First-principles data

amorphous HfO2 with 6.7 OH per nm², ethanethiol adsorbed, 1.19 nm² cell | HSE06-D3(BJ)//r2SCAN+rVV10 (remark: not checked against measurements; one patch of a glass that a learned potential made) | molecular E_ads, negative for exothermic adsorption: -1.06 eV
β-Si3N4, boron diffusing interstitially, path: the lowest for long-range travel along one line, charge -1 | r2SCAN (remark: a rival form or path lies close; not checked against measurements) | ΔVm (> 0 if the migration barrier rises under compression): 4.6 Å^3 | strain derivative of the migration barrier for biaxial strain in the (001) plane (tensile positive): -483 meV/% | smallest signed change in migration barrier per unit tensile strain over all orientations, uniaxial stress along [100]: -241 meV/% | highest change in migration barrier per unit tensile strain over all orientations, uniaxial stress along [100]: -55 meV/%